First-principles data

Task: estimate the rev-vdW-DF2 result for Si2H6 adsorbed on Rh(111) precovered with 9.9 Si per nm² (1.01 nm² cell).
Answer: maximum Si–H bond distance in the adsorbate 1.50 Å and internal Si-Si bond length of the adsorbate 2.35 Å

Q: What does rev-vdW-DF2 give for Si$_{2}$H$_{6}$ on Si-terminated C54 TiSi$_{2}$(111) with 10.3 preadsorbed Cl atoms per nm² (A = 1.36 nm²) (remark: the surface itself rearranges; the layer rearranges into a lower form than its reference; an adsorbed state may be short-lived; it may split as it lands; the layer has a lower arrangement that the search missed; may include a further rebuilding of the surface)?
A: The maximum Si–H bond distance in the adsorbate is 1.50 Å and the internal Si-Si bond length of the adsorbate is 2.35 Å.